First-principles data

Formula	Space group	Method	Calculated band gap Eg [eV]
FeCa4O5	Cm, monoclinic	r2SCAN+U	1.10
MoSCl	F-43m, cubic	HSE06+D3	1.91